Computed values

Task: estimate the r2SCAN+rVV10 result for Ru in an interstitial position (Ruᵢ) in GeAsSe (space group No. 52).
Answer: Bader charge of the Ru atom in charge state 0 -0.07 e and Bader charge of the Ru atom in charge state -3 -0.13 e